PBEsol + Boltzmann transport with a constant mean free path gives RuAl2 [#139] (DFT-r2SCAN optimised crystal structure) (remark: not checked against measurements; its Fermi surface is small, so slight doping could change this greatly; it has a gap, or nearly one, in some functional, so may be no metal) a transverse orbital magnetoresistance Δρ/ρ (averaged over three axes, with field times mean free path at 100 T nm) of 2.5 %, a transverse orbital magnetoresistance Δρ/ρ (averaged over three axes, with field times mean free path at 1000 T nm) of 180 %, a longitudinal orbital magnetoresistance Δρ/ρ (averaged over three axes, with field times mean free path at 100 T nm) of 0.12 % and a longitudinal orbital magnetoresistance Δρ/ρ (averaged over three axes, with field times mean free path at 1000 T nm) of 2.9 %. ωB97M-V//r2SCAN+rVV10 gives NH3 on bare beta-Si3N4(0001) (not dissociated, surface concentration 0.67E14 cm-2) (remark: not checked against measurements; the surface is metastable, as it has a lower form) an adsorption energy (negative if bound) of -2.88 eV. r2SCAN molecular dynamics gives one impact of a neutral 25 eV Ar atom on initially bare Si(100), with buckled dimers (p(2×2)), after adding 13.5 F per nm² (incident along the normal, on a line that passes 0.72 Å from F 1.0 Å above the top and 1.81 Å from Si 0.2 Å below the top, slab at 0 K, at the moment of the greatest force on the projectile) (remark: one trajectory, not a mean) a force on the projectile of 26.9 eV/Å, a distance from the projectile to the nearest F atom of 1.58 Å, a depth of the projectile (below the host's highest atom, negative above it) of -2.09 Å and a kinetic energy of the projectile of 12.90 eV. PBEsol on r2SCAN geometries predicts that a recoiling O atom in Al2O3 (corundum structure, bonded to 4 Al, 190-atom cell at 0 K, kicked about 3° off the line of one of its bonds, away from that neighbour, 45° from pointing at a bonded neighbour, 60° from the c axis, on a line that passes 1.0 Å from the O atom 4.5 Å ahead, one trajectory after a recoil of 35.7 eV) (remark: not checked against measurements) has a potential energy over the perfect crystal's (at the trajectory's highest frame) of 24.12 eV.